Cu_Ga with added H near the a-SiO₂/a-InGaZnO₄ interface, 2.8 Å into the a-InGaZnO₄ from interface 1 by HISS (remark: one site in one model; a metastable level in HSE06; the glass itself may hold the carrier; not checked against measurements) -> transition level above valence band of amorphous InGaZnO4 (+1/0) 0.93 eV
C_O with added H near the a-Al₂O₃/a-InGaZnO₄ interface, 1.2 Å into the a-InGaZnO₄ from interface 1 by HISS (remark: one site in one model; one charge is only metastable; the passivant doesn't stay bonded at the defect; includes a wider rearrangement of the stack; its depth differs with its charge; the same calculation in HSE06 missed its lab check) -> transition level above valence band of amorphous InGaZnO4 (+5/+4) 5.02 eV
Hf-site Ga near the a-HfO₂/a-InGaZnO₄ interface, 5.9 Å from interface 2 in a-HfO₂, coordinated by 7 O by HSE06 (remark: one site in one model; a metastable level; this method missed its lab check) -> transition level above valence band of amorphous InGaZnO4 (0/-1) 1.08 eV, transition level below conduction band of amorphous InGaZnO4 (0/-1) 1.54 eV, transition level above valence band of amorphous HfO2 (0/-1) 0.71 eV, transition level below conduction band of amorphous HfO2 (0/-1) 4.85 eV